DFT results

We ran r²SCAN on sodium iodide (space group Fm-3m, cubic) (at p = 1 GPa) and found that its hole mass (harmonic mean over directions) is 0.783 m_e. When 2H-aluminium nitride (uniaxially strained by +3% along [1-100]) is calculated with r2SCAN+D3(BJ), the hole mass (harmonic mean over directions) is 0.683 m_e. When CaCd2As2 (space group P-3m1) is calculated with GGA-PBE, the hole mass (harmonic mean over directions) is 0.083 m_e. When GaInP2 (space group P-4m2, tetragonal) is calculated with DFT-LDA, the hole mass (harmonic mean over directions) is 0.153 m_e. When InAl2As2Sb (space group I-4m2, tetragonal) is calculated with GGA-PBE, the hole mass (harmonic mean over directions) is 0.106 m_e. Experimentally, SiC (6H, P63mc) has a hole mass of 1 m_e (p-type, Hall measurements). When 2H-carborundum is calculated with GFN1-xTB (tight binding), the hole mass (harmonic mean over directions) is 1.056 m_e. We ran GGA-PBEsol on CuAu-ordered GaAlN2 (space group P-4m2) and found that its hole mass (harmonic mean over directions) is 0.511 m_e, its shear modulus (Hill average) is 112.1 GPa, its Young's modulus (Hill average) is 282.2 GPa, its elastic constant C11 is 383.6 GPa and its elastic constant C12 is 51.50 GPa. When RbKF2 (space group P4/mmm, tetragonal) is calculated with rSCAN (remark: doubtful), the hole mass (harmonic mean over directions) is 2.462 m_e. We ran GLLB-SC on indium monoiodide (space group Cmcm, orthorhombic) (at p = 3 GPa) and found that its hole mass (harmonic mean over directions) is 0.128 m_e. When rock salt magnesium monosulfide is calculated with rev-vdW-DF2, the hole mass (harmonic mean over directions) is 0.500 m_e. We ran DFT-LDA on YAlN2 (space group P3m1, trigonal) (+1.5% equibiaxial strain in (0001)) (remark: doubtful) and found that its hole mass (harmonic mean over directions) is 2.114 m_e. We ran revTPSS on 2H-ScCuO2 (space group P63/mmc, hexagonal) (remark: doubtful) and found that its hole mass (harmonic mean over directions) is 2.057 m_e. We ran GGA-PBEsol on Ga2AlN3 (space group P3m1, trigonal) (+2% equibiaxial strain in (0001)) and found that its hole mass (harmonic mean over directions) is 0.475 m_e, its shear modulus (Hill average) is 107.5 GPa, its Young's modulus (Hill average) is 265.8 GPa, its elastic constant C11 is 336.9 GPa and its elastic constant C12 is 89.82 GPa. We ran r2SCAN+D3(BJ) on Cd3HgS4 (space group P-4m2) and found that its hole mass (harmonic mean over directions) is 0.291 m_e. In the lab, InP (F-43m) at ambient pressure shows a hole mass of 0.64 m_e. We ran r²SCAN on zinc-blende InP (space group F-43m) (at 6 GPa) and found that its hole mass (harmonic mean over directions) is 0.196 m_e. We ran GGA-PBEsol on GaAl2N3 (space group I4/mmm) (-0.75% biaxial strain in the (100) plane) and found that its hole mass (harmonic mean over directions) is 0.720 m_e, its shear modulus (Hill average) is 203.9 GPa, its Young's modulus (Hill average) is 487.6 GPa, its energy relative to the unstrained cell is 2.145 meV/atom and its mean in-plane stress, positive in tension is -4.867 GPa.